Calculated properties

Q: What does ωB97M-V//ωB97X-D3(BJ) give for gaseous Mo(iPrCp)2H2 (name: dihydridobis(isopropylcyclopentadienyl)molybdenum)?
A: The E(cation, optimized) − E(cation, neutral geometry) is -0.18 eV.

Q: What does ωB97M-V//ωB97X-D3(BJ) give for gaseous AlH2F (name: fluorodihydridoaluminium)?
A: The E(cation, optimized) − E(cation, neutral geometry) is -0.48 eV.

Task: estimate the ωB97M-V//ωB97X-D3(BJ) result for gaseous SnMe3(tBu) (name: (tert-butyl)trimethyltin).
Answer: E(cation, optimized) − E(cation, neutral geometry) -0.93 eV

Q: What does ωB97M-V//ωB97X-D3(BJ) give for gaseous Sn(tBu) (name: (tert-butyl)tin)?
A: The E(cation, optimized) − E(cation, neutral geometry) is -0.09 eV and the E(anion, optimized) − E(anion, neutral geometry) is -0.10 eV.

Task: estimate the ωB97M-V//ωB97X-D3(BJ) result for gaseous GeCl2(NH2)2 (name: diaminodichlorogermane).
Answer: E(cation, optimized) − E(cation, neutral geometry) -0.97 eV

Q: What does ωB97M-V//ωB97X-D3(BJ) give for gaseous OsH (name: osmium monohydride)?
A: The E(cation, optimized) − E(cation, neutral geometry) is 0.00 eV.

Q: What does ωB97M-V//ωB97X-D3(BJ) give for gaseous ReH2 (name: rhenium dihydride) (remark: a ground state's spin is unsure)?
A: The E(cation, optimized) − E(cation, neutral geometry) is -1.42 eV and the E(anion, optimized) − E(anion, neutral geometry) is -0.10 eV.

Q: What does ωB97M-V//ωB97X-D3(BJ) give for gaseous SnH(NMe2)2 (name: bis(dimethylamido)hydridotin) (remark: spin-contaminated)?
A: The E(cation, optimized) − E(cation, neutral geometry) is -0.73 eV.

Q: What does ωB97M-V//ωB97X-D3(BJ) give for gaseous SnH(NMe2) (name: (dimethylamido)hydridotin)?
A: The E(cation, optimized) − E(cation, neutral geometry) is -0.72 eV and the E(anion, optimized) − E(anion, neutral geometry) is -0.13 eV.

Task: estimate the ωB97M-V//ωB97X-D3(BJ) result for gaseous TeF (name: tellurium monofluoride).
Answer: E(cation, optimized) − E(cation, neutral geometry) -0.06 eV and E(anion, optimized) − E(anion, neutral geometry) -0.10 eV

Task: estimate the ωB97M-V//ωB97X-D3(BJ) result for gaseous CuCl(py) (name: chloro(pyridine)copper).
Answer: E(cation, optimized) − E(cation, neutral geometry) -0.10 eV and E(anion, optimized) − E(anion, neutral geometry) -0.17 eV

Task: estimate the ωB97M-V//ωB97X-D3(BJ) result for gaseous Si(NMe2)3(NEtMe) (name: tris(dimethylamino)(ethylmethylamino)silane).
Answer: E(cation, optimized) − E(cation, neutral geometry) -0.52 eV

Q: What does ωB97M-V//ωB97X-D3(BJ) give for gaseous In(SiH3) (name: (silyl)indium)?
A: The E(cation, optimized) − E(cation, neutral geometry) is -0.30 eV and the E(anion, optimized) − E(anion, neutral geometry) is -0.06 eV.

Task: estimate the ωB97M-V//ωB97X-D3(BJ) result for gaseous NbCl5(CO) (name: carbonylpentachloroniobium).
Answer: E(cation, optimized) − E(cation, neutral geometry) -0.95 eV and E(anion, optimized) − E(anion, neutral geometry) -0.45 eV

Task: estimate the ωB97M-V//ωB97X-D3(BJ) result for gaseous CCl2I2 (name: dichlorodiiodomethane).
Answer: energy of the rearranged cation relative to the cation at the neutral geometry -0.33 eV and E(anion, optimized) − E(anion, neutral geometry) -0.81 eV

Task: estimate the ωB97M-V//ωB97X-D3(BJ) result for gaseous Ru(acac) (name: (acetylacetonato)ruthenium) (remark: a ground state's spin is unsure).
Answer: E(cation, optimized) − E(cation, neutral geometry) -0.07 eV